Simulation summary

A substitutional Ge dopant neighboring a Cr interstitial (Ge_{Si}–Cr_{i}) in c-Si (charge +1, spin 5/2, about C2v symmetry, nucleus: Si with 4 Si at 2.35 to 2.36 Å, 4.53 Å from the atom with the most spin, mean of 4 alike) was studied in DD-PBE0 on HSE06 geometries (remark: the isotropic part lacks core polarization), where its ²⁹Si a_iso equals -2.78 MHz and its ²⁹Si anisotropic HFCC A_aniso (A∥ = A_iso + 2A_aniso) equals -0.20 MHz.
Interstitial C next to interstitial O in 4H-SiC [P63mc] (4H polytype, charge -1, spin 1/2, about Cs symmetry, nucleus: Si with 4 C at 1.83 to 1.89 Å, 2.61 Å from the atom with the most spin, mean of 2 alike) was studied in hybrid DFT (HSE06) (remark: the isotropic part lacks core polarization), where its ²⁹Si a_iso equals -103 MHz and its ²⁹Si anisotropic HFCC A_aniso (A∥ = A_iso + 2A_aniso) equals -7.61 MHz.